DFT results

crystal	case	theory	remark	result
splitting of chemisorbed AlH(CH3)Cl into adsorbed Al(CH3)Cl and a hydrogen adatom on Al-terminated NiAl(100)	-	optB88-vdW//rev-vdW-DF2	the same calculation in rev-vdW-DF2 missed its lab check	activation energy from the adsorbed reactant 0.34 eV; transition-state energy relative to the gas-phase reactant -2.22 eV
CH3CH2OH* → CH2CH2OH* + H* on Ru(0001) already carrying 4.9 × 10¹⁴ C2H5/cm²	supercell area of 1.02 nm²	RPBE//rev-vdW-DF2	the layer has a lower arrangement that the search missed; the search may have missed a lower arrangement of the layer; the reactant is unbound in this method, so this means little	activation energy from the adsorbed reactant 1.46 eV
the reaction SiCl2N(C(CH3)(NCH3))(CH3)* → Me-amd* + SiCl2* on Co/Si-terminated CoSi2(110)	Me-amd: N,N'-dimethylacetamidinate	RPBE//rev-vdW-DF2	the top lies below the separated reactants or products	activation energy from the adsorbed reactant -0.05 eV
SiH2I2* → SiH2I* + I* on the Si-terminated Mo3Si(110) surface with 3.0 CO/nm² preadsorbed	supercell area of 1.35 nm²	r²SCAN+rVV10//rev-vdW-DF2	the same calculation in rev-vdW-DF2 missed its lab check on clean surfaces' barriers; it may split as it lands	activation energy from the adsorbed reactant 0.14 eV
reaction Al(Me-amd)I* → Al(Me-amd)* + I* on Al/Cu-terminated η2-CuAl(001) (axes b < c < a)	Me-amd: N,N'-dimethylacetamidinate	optB88-vdW//rev-vdW-DF2	the same calculation in rev-vdW-DF2 missed its lab check; the saddle has no imaginary mode on a rigid slab; the top lies below the separated reactants or products	activation energy from the adsorbed reactant 0.55 eV
the reaction CH3N* → CH2N* + H* on Al-terminated Ni2Al3(10-11)	-	optB88-vdW//rev-vdW-DF2	the same calculation in rev-vdW-DF2 missed its lab check	activation energy from the adsorbed reactant 0.77 eV
the reaction AlCl3* → AlCl2* + Cl* on Al/Sc-terminated Al3Sc(111) precovered with 2.5 (MeCp) per nm²	2.03 nm² cell	r²SCAN+rVV10//rev-vdW-DF2	the same calculation in rev-vdW-DF2 missed its lab check on clean surfaces' barriers; the surface itself rearranges; the layer rearranges into a higher form than its reference, and a lower one may exist; an adsorbed state may be short-lived; it may split as it lands; the saddle has no imaginary mode on a rigid slab; may include a further rebuilding of the surface	activation energy from the adsorbed reactant 0.04 eV
dissociation of adsorbed SiBrCH3 into adsorbed CH3 and SiBr on the Si-terminated Mo5Si3(110) surface	-	RPBE//rev-vdW-DF2	-	activation energy from the adsorbed reactant 1.66 eV
CH3OH* → CH2OH* + H* on Mo(110) already carrying 7.1 × 10¹⁴ CO/cm²	supercell area of 1.12 nm²	rev-vdW-DF2	this method missed its lab check on clean surfaces' barriers	activation energy from the adsorbed reactant 0.76 eV; E_a,rev (from separately adsorbed products) 0.72 eV; transition-state energy relative to that on the clean surface, both referenced to the gas phase -0.26 eV
the reaction MoO(HCl)(NH2)Cl3* → MoO(NH2)Cl3* + HCl* on Mo/N-terminated β-Mo2N(001)	-	r²SCAN+rVV10//rev-vdW-DF2	the same calculation in rev-vdW-DF2 missed its lab check; only an estimate, as no saddle converged	activation energy from the adsorbed reactant 0.33 eV
Br abstraction from adsorbed Al(N(CH3)2)2Br, yielding Al(N(CH3)2)2* + Br*, on the Al-terminated (110) surface of D023 ZrAl3	-	optB88-vdW//rev-vdW-DF2	the same calculation in rev-vdW-DF2 missed its lab check	activation energy from the adsorbed reactant 0.22 eV; transition-state energy relative to the gas-phase reactant -2.83 eV
SiH2I2* dissociation into SiHI2* and H* on Si-terminated NbSi2(10-12) with 9.1 preadsorbed Cl atoms per nm²	supercell area of 1.53 nm²	optB88-vdW//rev-vdW-DF2	the same calculation in rev-vdW-DF2 missed its lab check on clean surfaces' barriers; the surface itself rearranges; the layer rearranges into a lower form than its reference; it may split as it lands; the layer has a lower arrangement that the search missed; counts from the reactant's rearranged layer; the top may be too high, as its layer is in a higher form than the reactant's; the search may have missed a lower arrangement of the layer; may include a further rebuilding of the surface	activation energy from the adsorbed reactant 1.85 eV
reaction MoH2Cp2* → MoHCp2* + H* on Si-terminated tetragonal MoSi2(112) precovered with 3.0 (Cp) per nm²	supercell area of 1.65 nm²	r²SCAN+rVV10//rev-vdW-DF2	the same calculation in rev-vdW-DF2 missed its lab check on clean surfaces' barriers; the search may have missed a lower arrangement of the layer	activation energy from the adsorbed reactant 0.74 eV
Pt(CH3)2(CO)2* → Pt(CH2)(CH3)(CO)2* + H* on Si-terminated PtSi(011) (b < a < c) with 5.7 Cl nm⁻² preadsorbed	supercell area of 1.58 nm²	RPBE//rev-vdW-DF2	the surface itself rearranges; the reactant is unbound in this method, so this means little	activation energy from the adsorbed reactant 2.57 eV
the reaction Hf(N(CH3)2)(Cp)* → Hf(Cp)* + N(CH3)2* on Hf/N-terminated HfN(100)	-	rev-vdW-DF2	this method missed its lab check	activation energy from the adsorbed reactant 1.66 eV
Ir(CH2CHCH2)(CO)3* → Ir(CH2CHCH)(CO)3* + H* on Ir(111) already carrying 3.1 × 10¹⁴ CH2CHCH2/cm²	supercell area of 1.61 nm²	RPBE//rev-vdW-DF2	a bond is so stretched that an adsorbate may be little more than its pieces; a ligand is bound by another atom than usual; the barrier may be far too high, as the path may not begin at the reactant's lowest pose; the reactant is unbound in this method, so this means little	activation energy from the adsorbed reactant 0.97 eV
Ta(CH3)3Cl2* dissociation into Ta(CH3)3Cl* and Cl* on Al-terminated Al3Ta(110) with 17.2 preadsorbed H atoms per nm²	supercell area of 1.4 nm²	r²SCAN+rVV10//rev-vdW-DF2	the same calculation in rev-vdW-DF2 missed its lab check on clean surfaces' barriers; the surface itself rearranges; the layer rearranges into a higher form than its reference, and a lower one may exist; the barrier may be too high, as the path starts above the reactants' lowest state; the search may have missed a lower arrangement of the layer; may include a further rebuilding of the surface	activation energy from the adsorbed reactant 1.00 eV
the reaction CH3NH2* → CH3* + NH2* on Pt(111)	-	rev-vdW-DF2	this method missed its lab check	activation energy from the adsorbed reactant 2.28 eV; transition-state energy relative to the gas-phase reactant 0.84 eV
RuO4* → RuO3* + O* on Ru/Si-terminated RuSi(110) (CsCl-type) with 12.3 O per nm² already adsorbed	supercell area of 0.97 nm²	rev-vdW-DF2	this method missed its lab check on clean surfaces' barriers; the surface itself rearranges; the layer rearranges into a higher form than its reference, and a lower one may exist; an adsorbed state may be short-lived; the layer has a lower arrangement that the search missed; the barrier may be too high, as the path starts above the reactants' lowest state; the search may have missed a lower arrangement of the layer; may include a further rebuilding of the surface; an earlier saddle may be higher	activation energy from the adsorbed reactant 0.76 eV
the reaction N2H4* → NH2NH* + H* on Rh(111) precovered with 3.0 PF3 per nm²	1.01 nm² cell	RPBE//rev-vdW-DF2	-	activation energy from the adsorbed reactant 1.03 eV; E_a,rev (from separately adsorbed products) 1.15 eV; transition-state energy relative to that on the clean surface, both referenced to the gas phase 0.00 eV
dissociation of adsorbed AlH(CH3)2 into adsorbed AlH(CH3) and CH3 on the Al/Rh-terminated RhAl(110) surface already bearing 7.9 CH3 per nm²	supercell area of 1.01 nm²	optB88-vdW//rev-vdW-DF2	the same calculation in rev-vdW-DF2 missed its lab check on clean surfaces' barriers; the surface itself rearranges; the layer rearranges into a higher form than its reference, and a lower one may exist	activation energy from the adsorbed reactant 1.36 eV; E_a,rev (from separately adsorbed products) 0.83 eV; transition-state energy relative to the gas-phase reactant 0.75 eV
Ru(CO)5* dissociation to Ru(CO)4* and CO* on the Al-terminated RuAl(100) surface at a precoverage of 16.1 H nm⁻²	supercell area of 1.61 nm²	rev-vdW-DF2	this method missed its lab check on clean surfaces' barriers	activation energy from the adsorbed reactant 0.65 eV; transition-state energy relative to that on the clean surface, both referenced to the gas phase -0.09 eV
surface reaction SiCl2N(CH3)2* → N(CH3)2* + SiCl2* on the Si termination of HfSi(210) indexed with b < c < a	-	RPBE//rev-vdW-DF2	-	activation energy from the adsorbed reactant 0.58 eV
splitting of surface-bound Ta(CH3)(NH)Cl2 into surface-bound Ta(NH)Cl2 and CH3 on the nitrogen-terminated (10-11) face of the epsilon phase of TaN	-	optB88-vdW//rev-vdW-DF2	the same calculation in rev-vdW-DF2 missed its lab check; the barrier may be far too high, as the path may not begin at the reactant's lowest pose; DFT didn't follow the whole path	activation energy from the adsorbed reactant 0.67 eV
breakdown of surface-bound Al(CH3)2Cl to adsorbed Al(CH3)Cl and CH3 fragments on Al-terminated θ-CuAl2(001) precovered with 6.8 × 10¹⁴ I atoms/cm²	supercell area of 1.46 nm²	r²SCAN+rVV10//rev-vdW-DF2	the same calculation in rev-vdW-DF2 missed its lab check on clean surfaces' barriers; the saddle has no imaginary mode on a rigid slab; the surface itself rearranges; the layer rearranges into a higher form than its reference, and a lower one may exist	activation energy from the adsorbed reactant 1.34 eV; transition-state energy relative to the gas-phase reactant 0.69 eV
H transfer from adsorbed CH3CH(CH3)NCHCH3 to the Ni/Si-terminated NiSi(010) surface (unit cell with b < a < c) to give CH3CH(CH3)NCCH3* and H*	-	rev-vdW-DF2	this method missed its lab check	activation energy from the adsorbed reactant 0.74 eV; transition-state energy relative to the gas-phase reactant -1.46 eV
the reaction RhCl(CO)* → RhCl* + CO* on Si-terminated MnP-type RhSi(011) (axes b < a < c) precovered with 15.2 Si per nm²	1.58 nm² cell	optB88-vdW//rev-vdW-DF2	the same calculation in rev-vdW-DF2 missed its lab check on clean surfaces' barriers; an adsorbed state may be short-lived; the barrier may be too high, as the path starts above the reactants' lowest state	activation energy from the adsorbed reactant 1.13 eV
SiN(CH3)2(a) → N(CH3)2(a) + Si(a) step on the Ti5Si3(0001) slab with a terminating layer of Si and Ti atoms	-	rev-vdW-DF2	this method missed its lab check; the program warned about an electronic state	activation energy from the adsorbed reactant 0.95 eV
the reaction SiHI2* → SiI2* + H* on Sc/Si-terminated ScSi(010) (axes c < a < b)	-	r²SCAN+rVV10//rev-vdW-DF2	the same calculation in rev-vdW-DF2 missed its lab check; only an estimate, as no saddle converged; a reactant or product has no intact minimum; further bonds break past the saddle	activation energy from the adsorbed reactant 0.41 eV
reaction Co(acac)2* → Co(CH3C(O)CHC(CH2)O)(acac)* + H* on Co/Si-terminated CoSi(100) precovered with 1.9 acac per nm²	1.56 nm² cell, acac: acetylacetonate	RPBE//rev-vdW-DF2	the reactant is unbound in this method, so this means little	activation energy from the adsorbed reactant 2.47 eV